Compound  Space group  System  Theory  Result
SrSn₂Se₃  Immm  [010] axis strained uniaxially by -2.4%  PET-OMAD-S (machine-learned potential)  strain energy per atom 6.647 meV/atom; uniaxial normal stress (compression negative) -3.345 GPa
MgIn₂Se₂Te₂  C2  (001) plane strained biaxially by -2.4%  SevenNet-0 (machine-learned potential)  strain energy per atom 6.249 meV/atom; avg. in-plane stress (+ = tension) -1.244 GPa
W₂VSnS₈  Imm2  -2.25% biaxial strain in (010), no Poisson relaxation  HSE06+D3(BJ)  strain energy per atom 14.19 meV/atom; avg. in-plane stress (+ = tension) -5.885 GPa
Rh₅Al₃  Cmmm  (001) plane strained biaxially by -0.5%  MACE-MPA-0 (machine-learned potential)  strain energy per atom 0.678 meV/atom; avg. in-plane stress (+ = tension) -1.584 GPa